Computed values

Task: estimate the r2SCAN+rVV10 result for LiTiON in Pmmn.
Answer: volume 9.0 Å³ per atom

Q: What does r²SCAN give for Si: the Si(001) surface with 1 B, 2 P and 2 H added, and 2 Si removed, structure 9cba28?
A: The energy difference ΔE with respect to the starting configuration is -2.38 eV.

Task: estimate the PET-MAD corrected by r2SCAN, by classical dynamics result for Tl2Cu9Se6 in P422 (element: Cu, temperature: 600, vacancies: 0).
Answer: logarithm of the copper tracer diffusion coefficient D* (or its upper limit) in the pristine crystal at 600 K -5.65 log₁₀ of cm²/s

Q: What does r²SCAN give for Pb₄PtTi₃O₁₂ in R3c?
A: The net magnetic moment μ is 0.00 μ_B/atom.

Task: estimate the GGA-PBE result for CsAlSi in P4/nmm.
Answer: net magnetic moment μ 0.00 μ_B/atom

Q: What does HSE06+D3 give for Pb₂OS in P4/nmm?
A: The net magnetic moment μ is 0.00 μ_B/atom.

Q: What does r2SCAN give for CuGaO₂ containing 10^20.55 Mg atoms/cm³, grown at 500 °C, anion richness 0.7 (0 = anion-poor, 1 = anion-rich) and copper share 1 (remark: an upper limit)?
A: The log₁₀ of the charge carried by compensating defects in e per cm³ is 12.

Q: What does GGA-PBE give for the HCC–Si–CH₂–Si–CCH surface dimer?
A: The strain and crowding energy E_strain+crowding is 1.22 eV per dimer.

Task: estimate the r2SCAN+rVV10 result for CsSbO₂ in C2/c.
Answer: calculated bandgap energy 2.75 eV

Q: What does r²SCAN give for Sc3Ni4Sn3 in P3m1?
A: The volumetric mass density is 6.91 g/cm^3, the E_hull (compound itself excluded from the hull) is -16 meV/atom, the cohesive energy (E_coh) is 4.68 eV/atom and the Fermi-level density of states is 0.48 per eV per atom.

Task: estimate the r2SCAN+rVV10 result for the LiBiOCl₂ (001) surface in P4/nmm.
Answer: VBM depth below vacuum (semi-local functional) 7.43 eV and semi-local DFT electron affinity (EA) 4.42 eV

Q: What does r²SCAN give for LaEuN₂ in R3̄m?
A: The elongation of the crystal's equilibrium form is 1, the flatness of the minimum-surface-energy crystal shape is 1, the area fraction of the dominant facet family in the Wulff shape is 100 %, the surface energy weighted by Wulff facet area fractions is 0.64 J/m², the energy of formation for a particle 5 nanometres in size is -1.172 eV/atom and the Wadell sphericity of the Wulff polyhedron is 0.81.